Calculated properties

When C₁₂H₁₇ClN₂OS (P1̄, #2) is calculated with r²SCAN+rVV10, the shear modulus G is 4.5 GPa, the Young's modulus is 12.0 GPa, the Poisson coefficient is 0.33, the density is 1.44 g/cm^3, the bulk modulus is 11.4 GPa and the Ranganathan–Ostoja-Starzewski anisotropy index is 6.4. When FrCu₃S₂ (P3̄m1, #164) is calculated with r²SCAN+rVV10, the shear modulus G is 9.5 GPa, the Young's modulus is 24.7 GPa, the Poisson coefficient is 0.31, the density is 4.85 g/cm^3, the bulk modulus is 20.5 GPa and the Ranganathan–Ostoja-Starzewski anisotropy index is 8.3. When BaMg₅Ga₂ (Immm, #71) is calculated with r²SCAN, the shear modulus G is 27.2 GPa, the Young's modulus is 66.3 GPa, the Poisson coefficient is 0.22, the density is 3.30 g/cm^3, the bulk modulus is 39.4 GPa and the Ranganathan–Ostoja-Starzewski anisotropy index is 0.90. When AlVO₄ (aluminum vanadate) (C2/m, #12) is calculated with r²SCAN, the shear modulus G is 87.4 GPa, the Young's modulus is 225 GPa, the Poisson coefficient is 0.29, the density is 3.70 g/cm^3, the bulk modulus is 169 GPa and the Ranganathan–Ostoja-Starzewski anisotropy index is 0.29.